| compound | system | method | remark | net Cu growth per cycle at 400 °C [atoms/nm²] |
|---|---|---|---|---|
| thermal ALD of Cu on Cu(111) from [Cu(iPr-amd)]2, then (CH3)2NNH2 | doses: 10 Pa for 2 s then 100 Pa for 10 s, with 5 s purges, iPr-amd: N,N'-diisopropylacetamidinate | a mean-field microkinetic model on RPBE//rev-vdW-DF2 (worse than guessing on published processes) | this model missed its lab check; the precursor already loosens a ligand as it lands; the model has no sink for the precursor's carbon, so any that stays limits growth; no growth of Cu, with solid C favoured; that may be false, as this functional puts deposition too far uphill | 0.00 |